DFT-PBEsol gives Mg3CuS3Se [Cm] a bulk modulus of 60 GPa.
DFT-PBEsol gives CuTl₂PSe₂ [I-4m2, #119] a bulk modulus of 56 GPa.
DFT-PBEsol gives CaMgAuAl [Cmc2₁, #36] a bulk modulus of 59 GPa.
HSE12 predicts that CaMg₂Pt₃ [P4/mmm, #123] has a bulk modulus of 114 GPa.